First-principles data

| compound | system | method | remark | result |
|---|---|---|---|---|
| one Mg atom on free-standing monolayer 1H-TaS2 with O in place of one S of the upper face | where it lands from above | rev-vdW-DF2 | - | Bader charge on the Mg atom 1.64 e; Mg magnetic moment (Hirshfeld) 0.00 μ_B; net spin magnetization 0 μ_B; closest Mg–O distance 1.93 Å; closest Mg–S distance 2.40 Å; closest Mg–Ta distance 3.12 Å |
| amorphous SiO2 with 4.1 OH per nm² | Mg atom (bonded to 6 C, and to 2 O of the surface) of intact adsorbed MgCp2, coverage 0.69 per nm² | r2SCAN on r2SCAN+rVV10 geometries | one small patch, and a learned potential made the glass; the surface is metastable, as it has a lower form; partly dissociated, with a bond stretched by over 18% | Mg Bader charge (ground state) 1.67 e; QTAIM charge of Mg in the presence of the core hole, including the hole's charge 2.14 e; Bader electron gain ΔN of the adsorbate in response to core ionization (overestimates the transferred charge) 0.10 |